Calculated properties

interstitial F at the Σ3 (112)[1-10] symmetric tilt grain boundary in L12 Al3Sc, number of solute atoms per unit GB area = 0.61 nm⁻² | RPBE (remark: not checked against measurements) | ΔE$_{seg}$, most stable site, referenced to the like site in bulk Al$_{3}$Sc (negative for binding) -1.01 eV